Pd8In2Se [P4/mmm], r2SCAN structure by r2SCAN + SOC + Boltzmann transport with a constant mean free path (remark: not checked against measurements) => relative resistivity change in a transverse magnetic field (orbital effect, averaged over three axes, B times mean free path of 100 T nm) 1.8 %, relative resistivity change in a transverse magnetic field (orbital effect, averaged over three axes, B times mean free path of 1000 T nm) 44 %, orbital Δρ/ρ (B ∥ I, three-axis average, Bℓ = 100 T nm) 0.57 %, orbital Δρ/ρ (B ∥ I, three-axis average, Bℓ = 1000 T nm) 14 %
tetragonal LaIr$_4$B$_4$ [P4$_2$/n, tetragonal], crystal structure from r2SCAN by LAK + Boltzmann transport with a constant mean free path (remark: not checked against measurements) => relative resistivity change in a transverse magnetic field (orbital effect, averaged over three axes, B times mean free path of 100 T nm) 2.1 %, relative resistivity change in a transverse magnetic field (orbital effect, averaged over three axes, B times mean free path of 1000 T nm) 52 %, orbital Δρ/ρ (B ∥ I, three-axis average, Bℓ = 100 T nm) 1.1 %, orbital Δρ/ρ (B ∥ I, three-axis average, Bℓ = 1000 T nm) 28 %